First-principles data

## rhombohedral Sr<sub>3</sub>ZnN (No. 166), Mg dopant on a Zn site (Mg<sub>Zn</sub>), site fraction 1/7
SG4 results
density of states within about 0.4 eV of the Fermi level: 0.774 states/eV per atom